Computed values

At the CCSD(T)//PBE0-D3(BJ) level, the gas-phase reaction AlMeCl2(OH2) → AlMeCl2 + H2O shows an enthalpy of bond dissociation at 298 K of 96.4 kJ/mol. According to ωB97M-V//PBE0-D3(BJ), the gas-phase reaction BMe2(StBu) → BMe2 + StBu (remark: not checked against measurements) has an enthalpy of bond dissociation at 298 K of 442.6 kJ/mol, a Gibbs energy change on reaction at 298 K and 1 bar of 387 kJ/mol, a Gibbs energy change on reaction at 500 K and 1 bar of 347 kJ/mol and a Gibbs energy change on reaction at 700 K and 1 bar of 308 kJ/mol.